DFT results

Task: estimate the TASK result for a Ge dangling bond (backed by three Si) with N in place of the Ge near the interface of SiO2 on relaxed Si0.75Ge0.25(001) (0.6 Å into the Si0.75Ge0.25 from interface 2) (remark: one site in one model; shallow levels aren't counted).
Answer: charge state stable throughout the band gap of Si0.75Ge0.25 0.00 e